* SiC [P63mc], Ta on Si's site at the Si core of the basal 90° Shockley partial, 4H polytype, Burgers vector 1/3⟨1-100⟩, line along ⟨11-20⟩, glide plane (0001), core structure: glide set, with the double-period reconstruction, one defect per 12.3 Å of line: HSE06 on r²SCAN geometries (remark: not checked against measurements) lowest-formation-energy charge state in the dislocation core, EF at midgap 1 e, most stable charge state in the bulk with the Fermi level at mid-gap 1 e, +1/0 charge-state transition energy at the dislocation core, referenced to the bulk valence band edge 1.95 eV, ε(+1/0) − E_VBM in the bulk 2.51 eV, ε(0/-1) − E_VBM in the bulk 3.13 eV